Simulation summary

Calculations on InCrSbO6 (P42nm) (at 300 K) with r2SCAN+U yield an a-axis phonon thermal conductivity κ_ph of 13 W/mK, a b-axis lattice thermal conductivity of 13 W/mK and a κ_L along c of 13 W/mK.

With r2SCAN+U, we obtain for MgMo2O4 (Fd-3m) (at 300 K) a phonon thermal conductivity (κ_ph) of 31 W/mK, a κ_lat without phonon-isotope scattering of 33 W/mK, a lattice thermal conductivity at a grain size of 100 nm of 13 W/mK, a lattice thermal diffusivity (D_lat) of 12 mm²/s, an isochoric heat capacity per unit volume of 2.59 MJ/(m³ K) and a heat-capacity-weighted anharmonic linewidth-to-frequency ratio in percent of 0.50.

With r2SCAN+rVV10, we obtain for HgCdS2 (P-4m2) (at 300 K) an a-axis phonon thermal conductivity κ_ph of 1.2 W/mK, a b-axis lattice thermal conductivity of 1.2 W/mK and a κ_L along c of 0.70 W/mK.

With DFT-r2SCAN, we obtain for ZnAuF6 (zinc gold fluoride) (P21/c, No. 14) (300 K) a phonon thermal conductivity (κ_ph) of 3.8 W/mK, a κ_lat without phonon-isotope scattering of 3.8 W/mK, a lattice thermal conductivity at a grain size of 100 nm of 3.1 W/mK, a lattice thermal diffusivity (D_lat) of 1.4 mm²/s, an isochoric heat capacity per unit volume of 2.64 MJ/(m³ K) and a heat-capacity-weighted anharmonic linewidth-to-frequency ratio in percent of 4.4.

With r2SCAN+rVV10, we obtain for MgMnTe2 (magnesium manganese telluride) (P-4m2, No. 115) (300 K) a phonon thermal conductivity (κ_ph) of 10 W/mK, a κ_lat without phonon-isotope scattering of 11 W/mK, a lattice thermal conductivity at a grain size of 100 nm of 4.1 W/mK, a lattice thermal diffusivity (D_lat) of 8.5 mm²/s, an isochoric heat capacity per unit volume of 1.22 MJ/(m³ K) and a heat-capacity-weighted anharmonic linewidth-to-frequency ratio in percent of 1.0.

Calculations on SrCaTi2Ge2O10 (P21) (at 300 K) with DFT-r2SCAN yield an a-axis phonon thermal conductivity κ_ph of 3.4 W/mK, a b-axis lattice thermal conductivity of 3.3 W/mK and a κ_L along c of 2.9 W/mK.

Calculations on YBi2InO6 (yttrium bismuth indium oxide) (P21/c, No. 14) (300 K) with DFT-r2SCAN yield a phonon thermal conductivity (κ_ph) of 3.6 W/mK, a κ_lat without phonon-isotope scattering of 3.6 W/mK, a lattice thermal conductivity at a grain size of 100 nm of 2.6 W/mK, a lattice thermal diffusivity (D_lat) of 1.5 mm²/s, an isochoric heat capacity per unit volume of 2.44 MJ/(m³ K) and a heat-capacity-weighted anharmonic linewidth-to-frequency ratio in percent of 2.8.

With DFT-r2SCAN, we obtain for Gd3AlVS7 (gadolinium aluminum vanadium sulfide) (P63, No. 173) (300 K) a phonon thermal conductivity (κ_ph) of 2.0 W/mK, a κ_lat without phonon-isotope scattering of 2.0 W/mK, a lattice thermal conductivity at a grain size of 100 nm of 1.4 W/mK, a lattice thermal diffusivity (D_lat) of 1.1 mm²/s, an isochoric heat capacity per unit volume of 1.78 MJ/(m³ K) and a heat-capacity-weighted anharmonic linewidth-to-frequency ratio in percent of 1.6.